* SnSi3Ge4 (Amm2): PBE (remark: doubtful: the cell and its end members may not have kept one structure) ΔE$_{mix}$ vs. Fmmm SnGe and Fmmm SiGe 34.96 meV per atom